Simulation summary

formula, space group, system, theory, remark, energy of formation [eV]
Pt3SeS3Te2, "P3m1, No. 156", "neutral Li interstitial, 36-atom cell, from the pure elements", SG4, doubtful: it includes the strain energy of another functional's geometry, -0.93
SrTiPd6, "P4/mmm, No. 123", "neutral Pd vacancy (next to 8 Pd and 4 Sr), 32-atom cell, from the pure elements", PBEsol, -, 0.59
PtPd6Cu, Fm-3m, "neutral Pd vacancy, 32-atom cell, from the pure elements", PET-OMAD-S (machine-learned potential), -, 1.47
In6P2As3Sb, P3m1, "neutral In vacancy (site 4 of 6), 36-atom cell, from the pure elements", PBEsol, -, 0.28